Fe₂Pd₆Ag, thin (001)-oriented layer, thickness t ≈ 8 Å (ordered-cell indices) by PBEsol → magnetic moment per atom 0.98 μB/atom
cubic TiTaFeCo (F-43m), (110) facet, film thickness 4.2 Å by vdW-DF2 → magnetic moment per atom 0.05 μB/atom
AmP (Fm-3m), (001) surface, 11.2 Å film by LDA → magnetic moment per atom 3.00 μB/atom
tetragonal Ta₂MnRu (P4/mmm) by optPBE-vdW → magnetic moment per atom 0.00 μB/atom
ZrFe4Si2 (P42/mnm), (001) surface, 3.7 Å film by HSE06 → magnetic moment per atom 1.71 μB/atom
tetragonal Ni₇Al (I4/mmm), (100) facet, film thickness 3.5 Å by PBEsol → magnetic moment per atom 0.46 μB/atom
Co4Ni6CuRu (I4/mmm) by LDA → magnetic moment per atom 0.93 μB/atom
monoclinic Zr₂VN₂ (C2/m), (100) facet, film thickness 9.0 Å by PBEsol → magnetic moment per atom 0.20 μB/atom